In₂GaAlSb₄ (space group P4̄2m) by PBE => atomic volume 33.2 A^3/atom
AlPN₂ (space group C2/m) by rev-vdW-DF2 => atomic volume 12.4 A^3/atom